When zinc-blende GaAs in F-43m (-0.75% biaxial strain in the (110) plane) is calculated with DFT-LDA, the strain energy E$_s$ is 1.280 meV/atom and the direction-averaged in-plane stress σ$_{ip}$ (positive for tension) is -1.233 GPa.

When a nanosheet of WSe$_2$ (biaxially strained in plane by +1%) is calculated with GFN1-xTB (tight binding), the strain energy E$_s$ is 2.369 meV/atom and the average in-plane stress (tensile positive) is 1.186 N/m.

We ran rigid-ion Morse (force field) on MgZn4O5 in C2/m (-1.5% biaxial strain in the (001) plane, other dimensions held) and found that its strain energy E$_s$ is 6.073 meV/atom and its direction-averaged in-plane stress σ$_{ip}$ (positive for tension) is -7.407 GPa.

We ran PET-OMat-S (machine-learned potential) on AgCu$_4$Al$_5$ in C2/m, #12 (uniaxial strain ε = +2.4% along [010]) and found that its strain energy E$_s$ is 3.403 meV/atom and its axial stress under uniaxial loading (tensile positive) is 3.097 GPa.

We ran PET-OMAD-S (machine-learned potential) on monoclinic BaBiO$_3$ in C2/m, #12 (+1% uniaxial deformation along [010], cell otherwise fixed) and found that its strain energy E$_s$ is 0.857 meV/atom and its axial stress under uniaxial loading (tensile positive) is 1.687 GPa.

We ran PET-MAD-S 1.6 (machine-learned potential) on TaVSi$_4$ in P2, #3 (under biaxial strain of +1% in the (001) plane) and found that its strain energy E$_s$ is 3.624 meV/atom and its direction-averaged in-plane stress σ$_{ip}$ (positive for tension) is 4.186 GPa.

We ran Stillinger-Weber (force field) on zinc blende ZnS (under biaxial strain of +1% in the (001) plane) and found that its strain energy E$_s$ is 1.014 meV/atom and its direction-averaged in-plane stress σ$_{ip}$ (positive for tension) is 0.813 GPa.

We ran r2SCAN meta-GGA on MnGa$_4$ in Im-3m, #229 (under biaxial strain of +2.4% in the (001) plane) (remark: doubtful) and found that its strain energy E$_s$ is 10.75 meV/atom.

We ran GGA-PBE on Ti$_2$Sn in P6$_3$/mmc, #194 (under biaxial strain of +1% in the (0001) plane) and found that its strain energy E$_s$ is 3.666 meV/atom and its direction-averaged in-plane stress σ$_{ip}$ (positive for tension) is 2.740 GPa.

We ran PET-OMat-S (machine-learned potential) on Li$_{12}$Mn$_4$SO$_{11}$ in Amm2, #38 (under biaxial strain of +2% in the (010) plane) (remark: not the ground state) and found that its strain energy E$_s$ is 4.545 meV/atom and its direction-averaged in-plane stress σ$_{ip}$ (positive for tension) is 3.118 GPa.

When pyrargyrite Ag3SbS3 in R3c (-2.4% biaxial strain in the (0001) plane, other dimensions held) is calculated with GGA-PBEsol, the strain energy E$_s$ is 6.814 meV/atom and the direction-averaged in-plane stress σ$_{ip}$ (positive for tension) is -2.235 GPa.

We ran PET-OMat-S (machine-learned potential) on ordered InP$_{0.8}$Sb$_{0.2}$ in R3m, #160 (under biaxial strain of -2% in the (11-20) plane) and found that its strain energy E$_s$ is 7.066 meV/atom and its direction-averaged in-plane stress σ$_{ip}$ (positive for tension) is -2.057 GPa.

We ran DFT-LDA on ordered Sn$_{0.5}$Ge$_{0.25}$Si$_{0.25}$ in P3m1, #156 (uniaxial strain ε = +1% along [0001]) (remark: doubtful) and found that its strain energy E$_s$ is 0.843 meV/atom.

When Ba$_2$LaAg$_3$O$_6$ in P4/mmm, #123 (under biaxial strain of +1.5% in the (110) plane) is calculated with GGA-PBEsol, the strain energy E$_s$ is 2.799 meV/atom and the direction-averaged in-plane stress σ$_{ip}$ (positive for tension) is 1.880 GPa.

When Bi$_4$AsO$_4$I in C2/m, #12 (uniaxial strain ε = -0.75% along [001]) is calculated with SevenNet-0 (machine-learned potential), the strain energy E$_s$ is 0.233 meV/atom and the axial stress under uniaxial loading (tensile positive) is -0.481 GPa.

When AlBN$_2$ in P3m1, #156 (under biaxial strain of -2% in the (0001) plane) is calculated with PET-OMAD-S (machine-learned potential), the strain energy E$_s$ is 12.62 meV/atom and the direction-averaged in-plane stress σ$_{ip}$ (positive for tension) is -12.79 GPa.

When Mn4ZnO8 in C2/m (+2.4% biaxial strain in the (001) plane, other dimensions held) is calculated with GGA-PBE (remark: doubtful), the strain energy E$_s$ is 11.69 meV/atom.

When Fe2Co3PdNi2 in Pmm2 (+2.4% shear strain between [001] and [010]) is calculated with EAM (force field), the strain energy E$_s$ is 2.038 meV/atom and the shear stress τ is 2.320 GPa.

When ordered Ge$_{0.75}$Si$_{0.25}$ in C2/m, #12 (under biaxial strain of -0.8% in the (100) plane) is calculated with PET-OMAD-S (machine-learned potential), the strain energy E$_s$ is 1.383 meV/atom and the direction-averaged in-plane stress σ$_{ip}$ (positive for tension) is -1.279 GPa.

When Suzuki phase Li$_6$MgF$_8$ (under biaxial strain of +1% in the (110) plane) is calculated with PET-MAD-S 1.6 (machine-learned potential), the strain energy E$_s$ is 0.753 meV/atom and the direction-averaged in-plane stress σ$_{ip}$ (positive for tension) is 1.327 GPa.

When BiIn$_3$O$_6$ in R3, #146 (under biaxial strain of +2% in the (0001) plane) is calculated with MACE-MPA-0 (machine-learned potential), the strain energy E$_s$ is 8.540 meV/atom and the direction-averaged in-plane stress σ$_{ip}$ (positive for tension) is 4.851 GPa.

We ran MACE-MPA-0 (machine-learned potential) on Be$_2$ZnCdO$_4$ in Pm, #6 (uniaxial strain ε = -0.5% along [100]) and found that its strain energy E$_s$ is 0.110 meV/atom and its axial stress under uniaxial loading (tensile positive) is -0.733 GPa.

We ran PET-OMAD-S (machine-learned potential) on ordered In$_{0.8}$Ga$_{0.2}$Sb in R3m, #160 (uniaxial strain ε = +0.5% along [11-20]) and found that its strain energy E$_s$ is 0.140 meV/atom and its axial stress under uniaxial loading (tensile positive) is 0.269 GPa.

When Ta$_2$Si in I4/mcm, #140 (under biaxial strain of +1% in the (001) plane) is calculated with PET-OMAD-S (machine-learned potential), the strain energy E$_s$ is 2.874 meV/atom and the direction-averaged in-plane stress σ$_{ip}$ (positive for tension) is 2.900 GPa.